mBEEF run on Ti5Ga6 (space group Cmmm) (remark: doubtful: it includes the strain energy of another functional's geometry) finished: E_form = -0.5 eV/atom
N12 run on CdFeRh4Al2 (space group P4/mmm) finished: E_form = -0.5 eV/atom
PBEsol run on Al3In2N5 (space group Immm) finished: lowest optical-branch frequency at the BZ center (negative for an imaginary mode) = -120.5 1/cm
PET-MAD-S 1.6 (machine-learned potential) run on Hg2SnGeAs3P (space group P1) finished: V/N = 26 Å3/atom
WC run on cubic perovskite LaCuO3 finished: density of states within about 0.2 eV of the Fermi energy = 0.227 states/eV per atom
PET-OMAD-S+D3(BJ) (machine-learned potential) run on Mg3Cd2S2Te3 (space group Cm) finished: shear modulus (VRH average) = 13.63 GPa, Hill-averaged Young's modulus = 37.25 GPa, Poisson's ratio from the Hill-averaged bulk and shear moduli = 0.366, vL (polycrystal) = 3.827 km s⁻¹, transverse wave speed cT in a polycrystalline solid = 1.758 km s⁻¹, θD from the mean sound velocity = 194.1 K
PBEsol run on Mg2Pt4B (space group Cmmm), -3% biaxial strain in the (001) plane, other dimensions held finished: density of states within about 0.2 eV of the Fermi energy = 0.289 states/eV per atom, E_strain = 40.60 meV atom⁻¹, direction-averaged in-plane stress σip (positive for tension) = -15.99 GPa
r²SCAN run on Rh4Ni3 (space group Cm), external pressure of 2.5 GPa finished: net spin moment = 0.6 μ_B/atom
PET-OMAD-S (machine-learned potential) run on ScInS2 (space group P63/mmc), +1% biaxial strain in the (10-10) plane finished: V/N = 22 Å3/atom
r²SCAN run on Sn3Br4I2 (space group P-3m1), +1% biaxial strain in the (0001) plane finished: CBM effective mass = 0.56 m₀
r²SCAN run on Ga3B3As4Sb2 (space group P3m1), (0001) plane strained biaxially by -1.2% finished: calculated electronic band gap = 0.0 eV
MACE-MPA-0 (machine-learned potential) run on TaTiAl10 (space group R-3), (11-20) plane strained biaxially by -1% finished: V/N = 16 Å3/atom